{"formula": "MgNi9Ge2", "sg": "P4/mmm", "xc": "r2SCAN meta-GGA", "Im ε_inter at ħω = 3 eV": 9.5, "Im ε_inter at ħω = 5 eV": 8.8}
{"formula": "La2Rh2Ga", "sg": "Immm", "xc": "r2SCAN meta-GGA", "unscreened Drude ħω_p [eV]": 3.73, "smallest eigenvalue of the unscreened plasma frequency tensor [eV]": 2.93, "lowest plasmon energy [eV]": 12.00, "solar absorptivity of the opaque material [%]": 44, "VLT (10 nm film) [%]": 28, "energy width ΔE of the hyperbolic window [eV]": 0.00}
{"formula": "RbSbF6", "sg": "R-3", "xc": "r2SCAN meta-GGA", "modulus of the antimony nuclear quadrupole coupling e²Qq/h [MHz]": 23.5, "maximum antimony nuclear quadrupole resonance (NQR) frequency [MHz]": 7.05, "principal EFG component Vzz at the F site [×10²¹ V/m²]": 15.3, "asymmetry parameter of the electric field gradient at F": 0.08}
{"formula": "Ba6RhAu2In", "sg": "R3", "xc": "r2SCAN meta-GGA", "n(Ba 5p) per atom summed over filled states": 6.0, "occupied Ba 5p band centre relative to EF [eV]": -14.30, "n(Rh 4d) per atom summed over filled states": 9.1, "occupied Rh 4d band centre relative to EF [eV]": -1.78, "n(Au 5d) per atom summed over filled states": 9.8, "occupied Au 5d band centre relative to EF [eV]": -4.65}
{"formula": "CrTiTe4", "sg": "P2/m", "xc": "r2SCAN+rVV10", "n(Te 5p) per atom summed over filled states": 4.3, "occupied Te 5p band centre relative to EF [eV]": -2.45}
{"formula": "Zr6Ni16Si7", "sg": "Fm-3m", "xc": "r2SCAN meta-GGA", "optical absorption per unit volume of a small spherical particle in water between 400 and 700 nm [μm²/μm³]": 14, "optical absorption per unit volume of a small spherical particle in water between 700 and 1350 nm [μm²/μm³]": 5.8}
{"formula": "SrIr2Al5", "sg": "Immm", "xc": "r2SCAN meta-GGA", "calculated band-gap energy [eV]": 0.00}
{"formula": "RbUBr4", "sg": "C2/c", "xc": "r2SCAN+U", "me* along c [m0]": 0.079}